First-principles data

Compound, Symmetry, System, Functional, Remark, Separation of the aluminum–nitrogen neighbours most extended by the load at 19.6% applied tensile strain [Å], Separation of the aluminum–nitrogen neighbours most extended by the load at 20% applied tensile strain [Å], Separation of the aluminum–nitrogen neighbours most extended by the load at 20.6% applied tensile strain [Å], Separation of the aluminum–nitrogen neighbours most extended by the load at 21.2% applied tensile strain [Å], Separation of the aluminum–nitrogen neighbours most extended by the load at 22.5% applied tensile strain [Å]
aluminum nitride (AlN), "P63mc, hexagonal", "ordered alloy with Te substituting for 1 of 8 N atoms, wurtzite phase, neutral Al8N7Te cell with P3m1 symmetry, under uniaxial tensile stress in the [0001] direction", r²SCAN, the structure may change to another form before the highest stress, 4.303, 4.325, 4.353, 4.385, 4.453